Simulation summary

rev-vdW-DF2 predicts that the band of the symmetric Ta-Cl stretch of Cl bonded to Ru and Ta (mixed with the Ru-Cl stretch of Cl bonded to Ru and Ta; one mode per cell) at the reacting site after the step TaCl5 → TaCl4* + Cl* on clean Ru(0001) (supercell cross-section 1.0 nm²) (remark: the product may have lower forms) has a mean bond distance of the stretching bonds of 2.443 Å.
DFT-r2SCAN gives polar orthorhombic (Pca21) HfO2 with Er on 6.25% of the cation sites and compensating vacancies on 1.56% of the O sites ((111) film at +2% biaxial strain, one quasi-random Hf30Er2O63 cell, uniform polarization reversal with oxygen crossing the cation planes, through Pbcm) (remark: not checked against measurements) an activation barrier for ferroelectric switching of 187.3 meV per formula unit, an energy difference between the reversed and initial states at fixed dopant positions of -2.5 meV per formula unit and a spontaneous polarization P$_{s}$ (half the switched charge along c) of 71.9 μC cm⁻².
TASK on r2SCAN geometries gives the 4H polytype of SiC (P6₃mc) in which tellurium occupies 0.781% of the carbon sites (3.8×10²⁰ dopants per cm³) (periodic array of neutral dopants, hexagonal site beside 4 Si, at the undoped r2SCAN lattice, site symmetry m, no SOC) (remark: not checked against measurements; another form is close in energy, and other methods may prefer it) an E$_{v}$(doped) − E$_{v}$(undoped) for the lowest sublevel of the split edge of -0.085 eV, a SW of the lowest VBM sublevel of 28 %, a change in energy with doping of the next-to-lowest level arising from valence band edge splitting of 0.053 eV, a weight of the second-lowest split VBM level in the spectral function of 41 %, a doping shift of the third-lowest level of the split valence-band edge of 0.273 eV and a spectral weight of the third-lowest split valence-band-edge level of 16 %.
DFT-r2SCAN predicts that an O vacancy holding one H (charge 0; as H on metal; the missing O was bonded to 2 In and 1 Ga; nearest metals In at 2.1 Å, Ga at 2.2 Å, In at 2.4 Å, Zn at 3.8 Å and In at 3.9 Å) in amorphous In-Ga-Zn-O (In:Ga:Zn = 10:1:1) (remark: not checked against measurements; a learned potential made the glass; it may ionize in a larger cell; this form is never the stable one in HSE06) has a standard deviation σ of the entire In, Ga and H hyperfine pattern in ESR of 519.5 mT, an RMS field spread σ$_{B}$ of the whole In, Ga and H EPR hyperfine pattern about its center of gravity (largest single-nucleus contribution excluded) of 26.3 mT and a spin delocalization (participation ratio, fraction of the ~180-atom cell) of 0.035.
r2SCAN+rVV10 gives a free-standing (100) film of 6 cation layers cut from antipolar orthorhombic (Pbca) Hf0.5Zr0.5O2 (indexed on a 10.0 × 5.2 × 5.1 Å cell, Hf and Zr in alternate planes, with 2 HCl taken up on each face per 27 Å² cell) (remark: not checked against measurements) a Δd_1,2/d$_{bulk}$ (cation layers counted from the surface, average of both surfaces) of -0.5 %, a Δd_2,3/d$_{bulk}$ (cation layers counted from the surface, average of both surfaces) of -0.1 % and a Δd_3,4/d$_{bulk}$ (cation layers counted from the surface, average of both surfaces) of 0.0 %.
transition-state theory on r2SCAN+rVV10 predicts that the reaction Si-O + HCl → Si-Cl + H-O of one molecule with one Si-O bond in a-Si$_{4}$O$_{5}$N$_{2}$ (single typical site: bond length 1.64 Å, Si under attack with 3 O and 1 N neighbors, departing O with 2 Si neighbors and a bond angle of 117°) (remark: not checked against measurements; a learned potential made the glass; may be several orders of magnitude too high; no tunnelling or back reaction) has a log10 of the first-order rate constant in s⁻¹ at 25 °C for a molecule adjacent to the bond of -2.9 and a log₁₀ of the pseudo-first-order rate constant per bond in s⁻¹, in equilibrium with gas at 1 bar and 25 °C of -25.9.
rev-vdW-DF2 gives WOF3 adsorbed on Si-terminated tetragonal WSi2(112) precovered with 12.9 O per nm² (1.24 nm² cell) (remark: this method missed its lab check on clean surfaces; the surface itself rearranges; the layer rearranges into a higher form than its reference, and a lower one may exist; an adsorbed state may be short-lived; may include a further rebuilding of the surface) a coverage-induced change in adsorption energy from the clean surface (positive if weaker) of 1.39 eV.
DD-PBE0 on HSE06 geometries predicts that Tc on Ti's site in rutile TiO2 (P42/mnm) (charge 0, spin 3/2, about D2h symmetry, nucleus: O with 2 Ti at 1.94 to 1.96 Å and 1 Tc at 1.99 Å, 1.99 Å from the atom with the most spin, mean of 4 alike) (remark: the sign means little, as η is near 1) has an eQV_zz/h at the ¹⁷O nucleus of -2.63 MHz.
RPBE gives an isolated tantalum adatom on the (110) surface of molybdenum subjected to 1.5% tensile biaxial strain (remark: not checked against measurements) an activation energy for adatom hopping along the easiest direction of 0.529 eV.
optB88-vdW//rev-vdW-DF2 gives the reaction Al(CH3CH(CH2)CH3)2(N(CH3)2)* → Al(CH3CH(CH2)CH3)(N(CH3)2)* + CH3CH(CH2)CH3* on Al-terminated D023-ZrAl3(110) (remark: the same calculation in rev-vdW-DF2 missed its lab check; no saddle was found on the path) an activation energy along the proposed path, from the adsorbed reactant of 0.18 eV and a maximum energy along the proposed reaction path, relative to the gas-phase reactant of -1.95 eV.
r2SCAN+rVV10 predicts that the reaction OMe* → H2C=O* + H* (ligand's decomposition on a metal; following MeOH → OMe* + H) on bare Ta(110) (1.23 nm² cell) has a barrier height of 0.80 eV and a reverse activation barrier E$_{a}$(rev) of 1.21 eV.
DD-PBE0 on HSE06 geometries predicts that Zn on Al's site next to a vacancy of Al in α-Al2O3 (R-3c) (charge -1, spin 3/2, about C1 symmetry, nucleus: O with 3 Al at 1.87 to 1.93 Å, 3.26 Å from the atom with the most spin) (remark: the ground state is unsure) has a Fermi contact hyperfine coupling a$_{iso}$ of ¹⁷O of -18.4 MHz, an anisotropic ¹⁷O hyperfine coupling constant b (A∥ = a + 2b) of -42.3 MHz, an eQV_zz/h at the ¹⁷O nucleus of -13.8 MHz and a net spin within the atom's Voronoi cell of 0.818 electrons.